Computed values

## MnP-type ZrTe, r2SCAN-relaxed structure, b < c < a
DFT (PBEsol) results
⟨vF⟩: 3.31 ×10⁵ m/s

## RuZrSi (P-62m, No. 189), at the r2SCAN equilibrium geometry
hybrid DFT (HSE06) results
⟨vF⟩: 6.08 ×10⁵ m/s

## PbAgY (P-62m, No. 189), at the r2SCAN equilibrium geometry
LAK results
⟨vF⟩: 3.80 ×10⁵ m/s

## AlPd2Y (P6_3/mmc, No. 194), at the r2SCAN equilibrium geometry
r2SCAN with spin–orbit coupling results
⟨vF⟩: 6.25 ×10⁵ m/s

## Pd2YGe (Pnma, No. 62), r²SCAN geometry, cell setting with c < b < a
hybrid DFT (HSE06) results
⟨vF⟩: 4.45 ×10⁵ m/s

## PdBiSe (P2_13, No. 198), at the r2SCAN equilibrium geometry
DFT (PBEsol) results
⟨vF⟩: 4.57 ×10⁵ m/s

## In9Ni4Y11 (Cmmm, No. 65), r2SCAN-relaxed structure, c < a < b
LAK results
⟨vF⟩: 3.96 ×10⁵ m/s

## PdLaSb (P6_3/mmc, No. 194), at the r2SCAN equilibrium geometry
DFT (r2SCAN) results
remark: without dispersion, so weakly bound layers or chains may lie too far apart; its Fermi surface is small, so slight doping could change this greatly
⟨vF⟩: 3.85 ×10⁵ m/s

## Ni2Hf3Si3 (Cmcm, No. 63), r2SCAN-optimized geometry with lattice parameters a < b < c
hybrid DFT (HSE06) results
⟨vF⟩: 5.20 ×10⁵ m/s

## Zr2Be17 (R-3m), r2SCAN structure
r2SCAN with spin–orbit coupling results
⟨vF⟩: 6.55 ×10⁵ m/s

## Sn3AuBa (I4mm, No. 107), at the r2SCAN equilibrium geometry
LAK results
⟨vF⟩: 10.7 ×10⁵ m/s

## Ta3PbS6 (P6_3/mcm, No. 193), at the r2SCAN equilibrium geometry
DFT (r2SCAN) results
⟨vF⟩: 4.12 ×10⁵ m/s

## PbCdLi2 (Fm-3m, No. 225), at the r2SCAN equilibrium geometry
DFT (PBEsol) results
⟨vF⟩: 10.9 ×10⁵ m/s

## PdIrB (Fdd2, No. 43), r2SCAN-relaxed structure, c < a < b
DFT (r2SCAN) results
⟨vF⟩: 3.82 ×10⁵ m/s

## ZrRhSn (P-62m), r2SCAN structure
DFT (r2SCAN) results
⟨vF⟩: 5.05 ×10⁵ m/s

## CaAu5 (F-43m), r2SCAN structure
LAK results
⟨vF⟩: 8.42 ×10⁵ m/s